Computed values

crystal & method & remark & bond dissociation energy at 0 K [eV] \\
\hline
dissociation of gaseous TaI into Ta and I atoms & r2SCAN-D4//ωB97X-D3(BJ) & not checked against measurements; includes a large, rough spin-orbit shift; a ground state's spin is unsure; an atom's spin-orbit lowering may be too small & 2.95 \\
unimolecular gas-phase decomposition of GaCl3(NH3) to GaCl3 + NH3 & B2GP-PLYP-D3(BJ)//ωB97X-D3(BJ) & not checked against measurements & 1.33 \\
the gas-phase dissociation InMe(OtBu) → In(OtBu) + CH3 & r2SCAN-D4//ωB97X-D3(BJ) & not checked against measurements & 0.66 \\
the gas-phase dissociation WCl5(OEt) → WCl5 + OEt & ωB97M-V//ωB97X-D3(BJ) & not checked against measurements; a structure keeps a stray imaginary mode & 2.59 \\
Se + NH2 dissociation channel of the isolated Se(NH2) molecule & B2GP-PLYP-D3(BJ)//ωB97X-D3(BJ) & not checked against measurements & 2.68 \\
gas-phase dissociation YMeCl2 → YMeCl + Cl & ωB97M-V//ωB97X-D3(BJ) & not checked against measurements & 5.41 \\
the gas-phase dissociation TeOBr → TeBr + O & PBE0-D3(BJ)//ωB97X-D3(BJ) & not checked against measurements & 3.49 \\
unimolecular decomposition of MoHF(g) to MoF(g) and H(g) & ωB97M-V//ωB97X-D3(BJ) & not checked against measurements & 2.59 \\
gas-phase dissociation Ga(NMe2)3 → Ga(NMe2)2 + NMe2 & ωB97M-V//ωB97X-D3(BJ) & not checked against measurements & 3.17 \\
dissociation of gaseous YBr into Y and Br atoms & B2GP-PLYP-D3(BJ)//ωB97X-D3(BJ) & not checked against measurements; includes a large, rough spin-orbit shift; an atom's spin-orbit lowering may be too small & 4.66 \\
unimolecular decomposition of SiCl4(g) to SiCl3(g) and Cl(g) & B2GP-PLYP-D3(BJ)//ωB97X-D3(BJ) & not checked against measurements & 4.59 \\
gas-phase dissociation SnMe(NH2)2 → SnMe(NH2) + NH2 & ωB97M-V//ωB97X-D3(BJ) & not checked against measurements & 1.60 \\